{"formula": "an O vacancy with added N near the interface of amorphous HfO2 on amorphous InGaZn4O7", "case": "1.0 Å into the amorphous HfO2 from interface 1", "xc": "TASK", "remark": "one site in one model; shallow levels aren't counted; a nearby site is lower; a lower state of another sort isn't counted; includes a wider rearrangement of the stack", "thermodynamically stable charge state with E_F at the valence band maximum of amorphous InGaZn₄O₇ [e]": 3, "q at E_F = E_CBM of amorphous InGaZn₄O₇ [e]": -1}
{"formula": "O interstitial near the amorphous Al₂O₃/amorphous InGaZn₄O₇ interface", "case": "5.4 Å into the amorphous Al2O3 from interface 2, bonded to 1 O at charge +2, bonded to 4 Al at charge -2", "xc": "HISS", "remark": "one site in one model; shallow levels aren't counted; the defect moves or rebonds away from this site; its depth differs with its charge", "thermodynamically stable charge state with E_F at the valence band maximum of amorphous InGaZn₄O₇ [e]": 2, "q at E_F = E_CBM of amorphous InGaZn₄O₇ [e]": -2}